{"formula": "low-density non-crystalline InGaZnO₄ (mass density 5.24 g/cm³)", "case": "O atom (bonded to 2 In and 1 Ga; to 2 In, 1 Ga and 1 Zn without the defect; 3.34 Å from the defect) at interstitial H (charge -1; as H on metal; nearest metals Ga at 1.5 Å, Ga at 2.8 Å, Zn at 3.0 Å, Ga at 3.1 Å and Zn at 3.7 Å)", "xc": "DFT-r2SCAN", "remark": "such values missed their lab check; a learned potential made the glass; usually not the lowest form at this charge", "oxygen-17 quadrupolar coupling C_Q [MHz]": 3.32, "quadrupolar asymmetry parameter η_Q": 0.71}